Computed values

(010)-oriented Ca₂Cu₂Ga surface (space group C2/c), 8.3 Å film / HSEsol (remark: doubtful: it includes the strain energy of another functional's geometry) / surface formation energy: 0.93 J/m²
AlICl6 (space group P21), Te substituting for I, 1 in 6 / r²SCAN+D3(BJ) / substitution energy E_sub: -0.83 eV
PtNiSb₄ (space group P2/m), neutral antisite platinum on the antimony sublattice (next to 2 Ni, 1 Pt and 1 Sb), 24-atom cell, from the pure elements / HSE06 (remark: doubtful: it includes the strain energy of another functional's geometry) / formation energy: 1.24 eV
Heusler TiCu₂In (space group Fm3̄m), neutral vacant copper site, 32-atom cell / r²SCAN / mean outward displacement of first-shell atoms from the defect site: -0.067 Å / largest displacement of a host atom: 0.075 Å
ZrTi3Nb3 (space group P21/m), (110) surface, 7.7 Å film / HSE06 / work function φ: 3.52 eV
YScAuAg (space group P4mm), (110) surface, 4.9 Å film / r²SCAN / DOS within ~0.2 eV of EF: 0.808 states/eV per atom
LaFeSn₃ (space group I4mm) / vdW-DF2 (remark: doubtful: it includes the strain energy of another functional's geometry) / heat of formation: -0.09 eV atom⁻¹
WPt5 (space group Cmmm) / HSE12s / DOS within ~0.2 eV of EF: 0.626 states/eV per atom
ScPt5Ge (space group P4/mmm) / PBEsol / mean atomic volume: 15.9 A^3/atom
Sc4C2Bi (space group R-3m) / r²SCAN+SOC (remark: doubtful: it includes the strain energy of another functional's geometry) / heat of formation: -0.70 eV atom⁻¹
Fe₅Pd (space group P2/m) / MACE-MPA-0 (machine-learned potential) / compression modulus: 177 GPa
VPd5 (space group Cmmm), (010) surface, 5.7 Å film / HISS / calculated band gap: 0.00 eV
Cu₄P₃Se₄ (space group P1̄) / HSE06 / calculated largest energy gap near the Fermi level: 1.687 eV / calculated E_LUMO − E_HOMO: 1.687 eV
CaVCrB6 (space group Imm2) / r²SCAN / heat of formation: -0.52 eV atom⁻¹
SrPt₂In₂ (space group P2₁/m), lanthanum substituting for strontium, 12.5% La / r²SCAN / DOS within ~0.4 eV of EF: 0.466 states/eV per atom
TiNbMoS₆, isolated sheet / GFN1-xTB (tight binding) (remark: doubtful: the average over energy may be far from the value at the Fermi level itself, and can even change the other way) / DOS within ~0.4 eV of EF: 0.846 states/eV per atom
YRhGa (space group Pnma), indium substituting for gallium, 1 in 8 / PBEsol / DOS within ~0.4 eV of EF: 0.573 states/eV per atom
Pt2Pd7 (space group P-62m), (10-10) surface, 19.7 Å film / r²SCAN+SOC (remark: doubtful: it includes the strain energy of another functional's geometry) / surface formation energy: 1.61 J/m²
LaY₂ScP₄ (space group P2/m), neutral interstitial scandium, 32-atom cell / r²SCAN / largest displacement of a host atom: 0.459 Å
(110)-oriented VPd₂Zn surface (space group P4/mmm), 5.8 Å film / HSE06 / DOS within ~0.2 eV of EF: 0.476 states/eV per atom
(100)-oriented BaBF₅ surface (space group Pmn2₁), 12.4 Å film / r²SCAN-L / ionization potential (IP): 8.10 eV
Li₂ZnGeS₄ (space group Pc), antimony substituting for germanium, 1 in 4 / PBEsol / net μ_spin per cell: 1 μ_B / maximum spin magnetic moment on a single atom: 0.148 μ_B
PtSe₂ (space group R3̄m), isolated sheet, 1 layer / rev-vdW-DF2 / conduction band minimum below the vacuum level: 4.57 eV
(100)-oriented MgSc₂Ge₂ surface (space group P4/mbm), 13.9 Å film / HSE06 / DOS within ~0.2 eV of EF: 0.228 states/eV per atom
SrAgSi (space group P6₃/mmc), gallium substituting for silicon, 1 in 8 / HSE06 / DOS within ~0.4 eV of EF: 0.565 states/eV per atom
Au3Ag12In (space group P4/mmm), neutral Ag vacancy (site 5 of 5), 32-atom cell / PBEsol / DOS within ~0.4 eV of EF: 0.278 states/eV per atom
SrMgGe3 (space group Cmcm), (110) surface, 8.5 Å film / r²SCAN / DOS within ~0.2 eV of EF: 0.274 states/eV per atom
Nb₅MoSn₂ (space group P4̄m2) / MACE-MPA-0 (machine-learned potential) / heat of formation: -0.19 eV atom⁻¹
La₂PdCu₃As₄ (space group C222), gold substituting for copper (4-fold site), 1 in 9 / r²SCAN+SOC (remark: doubtful: it includes the strain energy of another functional's geometry) / substitution energy E_sub: 0.14 eV
PtSnMoS₆ (space group P312), isolated sheet, 1 layer / HLE17 / conduction band minimum below the vacuum level: 6.94 eV
EuFe₂Si₂ (space group I4/mmm), barium substituting for europium, 1 in 5 / PET-OMat-S (machine-learned potential) / substitution energy E_sub: 1.70 eV
MgZn₂Se₃ (space group I4̄m2), neutral vacant magnesium site, 30-atom cell, from the pure elements / PBEsol / formation energy: 4.54 eV